Calculated properties

formula & space group & system & method & remark & result & experiment \\
\hline
Ba-Rh-Pd-Ga compound BaRhPd$_{2}$Ga$_{4}$ & R$\bar{3}$m, no. 166 & (11$\bar{2}$0) face, 6.4 Å slab & vdW-DF-cx & - & average DOS within approximately ±0.2 eV of the Fermi level 0.526 states/eV per atom & - \\
ReGe$_{5}$N$_{6}$O$_{3}$ & P1, no. 1 & middle one of the dopant pairs & HSE06 & - & a-axis length 7.585 Å; lattice parameter b 7.654 Å; length of lattice vector c 7.784 Å; shortest Re···Re pair distance d$_{min}$ 4.385 Å & - \\
ilmenite-type NiTiO$_{3}$ & - & hafnium atom occupying a titanium lattice site, 1 of 8 replaced & PBEsol+DMFT & not the ground state & largest long-lived d-shell local moment in the paramagnetic state 1.852 Bohr magnetons; largest instantaneous d-shell moment m$_{inst}$ 1.897 Bohr magnetons & - \\
V-Ir-Ni compound VIr$_{8}$Ni$_{2}$ & C2/m, no. 12 & (100) face, 19.5 Å slab & PBEsol & - & workfunction 4.92 eV & - \\
CaLaCuGa & F-43m & (110) surface, 7.7 Å film & LDA & doubtful: it includes the strain energy of another functional's geometry & E$_{surf}$ 0.92 J m-2 & - \\
hafnium nickel silicide (Hf$_{2}$NiSi$_{2}$) & P4/mbm, no. 127 & - & PBEsol & - & C$_{33}$ 269.6 GPa; C$_{44}$ 135.4 GPa; largest normal-mode wavenumber at the simulation cell's Brillouin-zone center 454.0 cm⁻¹; Poisson's ratio (Hill) 0.257; longitudinal acoustic velocity (polycrystalline average) 5.441 km s⁻¹; aggregate shear-wave velocity V$_{S}$ 3.110 km s⁻¹ & - \\
manganese oxide (MnO) & P4$_{2}$/mmc, no. 131 & - & r2SCAN & - & a-axis length 3.000 Å; length of lattice vector c 5.193 Å; density 5.041 g cm⁻³; average nearest-neighbor distance 1.984 Å; mean interatomic distance between manganese and its 4 nearest neighbouring atoms 1.984 Å & MnO (Fm-3m): density 5.39 g/cm³ (single crystal, 298 K) \\
Pt-Ag compound PtAg$_{3}$ & Pm$\bar{3}$m, no. 221 & aluminum atom occupying a silver lattice site, 1 of 24 replaced & PBEsol & - & average DOS within approximately ±0.4 eV of the Fermi level 0.270 states/eV per atom & - \\
TiP$_{2}$S$_{6}$ & R3, no. 146 & sheet, layer count 1 & r²SCAN+D3(BJ) & - & E$_{f}$ -0.70 eV atom⁻¹ & - \\
CBiO$_{3}$ & R$\bar{3}$m, no. 166 & sheet, layer count 1 & rVV10 & - & valence band maximum below the vacuum level 5.58 eV & - \\
zircon-type LuVO$_{4}$ & - & hydrogen atom occupying an oxygen lattice site, 1 of 24 replaced & PBEsol & - & total magnetization of the cell 0.926 Bohr magnetons; largest local spin magnetic moment μ$_{spin}$ 0.570 Bohr magnetons & - \\
Ti-Fe-In compound Ti$_{2}$FeIn & P4/mmm, no. 123 & (110) face, 8.2 Å slab & LDA & doubtful: it includes the strain energy of another functional's geometry & E$_{surf}$ 1.80 J m-2 & - \\
Mg-Y-Ir compound MgY$_{3}$Ir$_{2}$ & P4/mmm, no. 123 & (101) face, 9.9 Å slab & r²SCAN+rVV10 & - & E$_{surf}$ 1.72 J m-2 & - \\
potassium rhodium oxide (K$_{4}$RhO$_{5}$) & I4, no. 79 & palladium atom occupying a rhodium lattice site, 1 of 4 replaced & PBEsol+DMFT & - & largest long-lived d-shell local moment in the paramagnetic state 1.592 Bohr magnetons; largest instantaneous d-shell moment m$_{inst}$ 2.109 Bohr magnetons & - \\
VMoSi$_{2}$Ge$_{2}$ & Aem2, no. 39 & - & LDA & - & mean atomic volume 13.5 Å³ per atom & - \\
Mg-Sc-In compound MgSc$_{3}$In$_{2}$ & P4/mmm, no. 123 & - & r²SCAN+rVV10 & - & E$_{f}$ -0.42 eV atom⁻¹ & - \\
ZrTiCSe & P63mc & Si substituting for C, 1 in 8 & r2SCAN & - & a-axis length 3.429 Å; length of lattice vector c 12.13 Å; average distance from the dopant site to its 6 nearest neighbors 2.478 Å; ΔV/V (per-atom volumes) 3.133 % & - \\
Ca-Ag-Ga-Sn compound Ca$_{3}$AgGa$_{3}$Sn$_{2}$ & P$\bar{6}$2m, no. 189 & - & PBEsol & - & E$_{f}$ -0.51 eV atom⁻¹ & - \\
InGa6P7 & R3m & neutral Ga vacancy (site 6 of 6), 42-atom cell, from the pure elements & MACE-MPA-0+D3(BJ) (machine-learned potential) & - & defect formation enthalpy ΔH$_{f}$ 3.08 eV & - \\
Ir-Pt-Cu compound Ir$_{3}$PtCu$_{4}$ & C2/m, no. 12 & - & HISS & - & average DOS within approximately ±0.4 eV of the Fermi level 0.630 states/eV per atom & - \\
Sc5GeSe5 & P-1 & neutral Se vacancy (site 1 of 3), 33-atom cell & PBEsol & doubtful: it relaxed to a cell whose proportions differ from the given one's by over 8% & average DOS within approximately ±0.4 eV of the Fermi level 0.387 states/eV per atom & - \\
hafnium sulfide (Hf$_{2}$S) & P6$_{3}$/mmc, no. 194 & palladium atom occupying a hafnium lattice site, x_Pd = 6.25% & rev-vdW-DF2 & - & average DOS within approximately ±0.4 eV of the Fermi level 0.453 states/eV per atom & - \\
CoIn8 & P31m & neutral In vacancy (next to 2 Co and 8 In), 27-atom cell & r2SCAN & - & average DOS within approximately ±0.4 eV of the Fermi level 0.537 states/eV per atom & - \\
In4N3P & P3m1 & neutral In vacancy (site 4 of 4), 32-atom cell, from the pure elements & HSE06 & doubtful: it includes the strain energy of another functional's geometry & defect formation enthalpy ΔH$_{f}$ 5.43 eV & - \\